First-principles data

* dehydrated amorphous SiO₂ surface exposing strained silicon atoms and bearing 1.4 free OH groups per square nanometer, surface O atom (bonded to Si, and to Si of the adsorbate; 0.8 Å below the adsorbate-free surface's top heavy atom) beside reacted Si2Cl6 (split into Cl5Si2 (on O) and Cl (on Si)), adsorbed at an areal density of 0.69/nm²: r2SCAN ΔSCF on r2SCAN+rVV10 geometries (remark: its lab check passed, but had no case like this; one small patch, and a learned potential made the glass; the surface is metastable, as it has a lower form; other products may be lower) oxygen 1s ionisation energy referred to the adsorbate-free surface's vacuum level after calibration against a single measured line 538.15 eV, O 1s binding energy shift relative to the substrate peak -0.02 eV, initial-state contribution to the substrate-referenced oxygen 1s binding-energy shift 0.31 eV, screening component of the substrate-referenced oxygen 1s binding-energy shift -0.33 eV